Computed values

At the PET-OMAD-S (machine-learned potential) level, Ti2HfCN2 (space group I4/mmm) (remark: without LO-TO splitting) shows a top zone-centre optical mode of 668 cm⁻¹.
At the GFN1-xTB (tight binding) level, InAl4P3As2 (space group Imm2) (-1.2% biaxial strain in the (001) plane) (remark: without LO-TO splitting) shows a top zone-centre optical mode of 420 cm⁻¹.
At the EAM (force field) level, 2H-Au (+1% uniaxial strain along [11-20], other dimensions held) (remark: without LO-TO splitting) shows a top zone-centre optical mode of 127 cm⁻¹.
According to PET-MAD-S 1.6 (machine-learned potential), rhombohedral ZnRb4Sb2 (space group R-3m) (remark: without LO-TO splitting) has a top zone-centre optical mode of 289 cm⁻¹.
According to MACE-MPA-0 (machine-learned potential), tetragonal Cu2Mg2Ba (space group I4/mmm) (remark: without LO-TO splitting) has a top zone-centre optical mode of 221 cm⁻¹.
At the PET-OMAD-S (machine-learned potential) level, monoclinic GaAl2Zr6C3 (space group C2/m) (remark: without LO-TO splitting) shows a top zone-centre optical mode of 599 cm⁻¹.
At the PET-MAD-S 1.6+D3(BJ) (machine-learned potential) level, Al8P4As3Sb (space group P3m1) (remark: without LO-TO splitting) shows a top zone-centre optical mode of 462 cm⁻¹.
At the HISS level, trigonal Mn2CaAs2 (space group P-3m1) (remark: not the ground state; without LO-TO splitting) shows a top zone-centre optical mode of 221 cm⁻¹.